compound & space group & method & result \\
\hline
Ca2MnGe2 & C2/m & r²SCAN & elastic constant C$_{46}$ 4.4 GPa \\
HfVSe$_{4}$ & C2/m & r²SCAN+rVV10 & elastic constant C$_{11}$ 41.9 GPa; elastic constant C$_{12}$ 14.9 GPa; elastic constant C$_{13}$ 29.6 GPa; elastic constant C$_{22}$ 108 GPa; elastic constant C$_{23}$ 27.8 GPa; elastic constant C$_{33}$ 79.5 GPa \\
C12H8N4O14Pr2 & C2/c & r²SCAN+rVV10 & elastic constant C$_{11}$ 35.5 GPa; elastic constant C$_{12}$ 17.8 GPa; elastic constant C$_{13}$ 14.6 GPa; elastic constant C$_{22}$ 79.6 GPa; elastic constant C$_{23}$ 13.7 GPa; elastic constant C$_{33}$ 72.2 GPa \\
Y$_{6}$PdSe$_{5}$ & C2/m & r²SCAN & elastic constant C$_{44}$ 56.2 GPa; elastic constant C$_{55}$ 57.6 GPa; elastic constant C$_{66}$ 43.9 GPa; elastic constant C$_{15}$ -17.9 GPa; elastic constant C$_{25}$ 19.5 GPa; elastic constant C$_{35}$ 0.3 GPa \\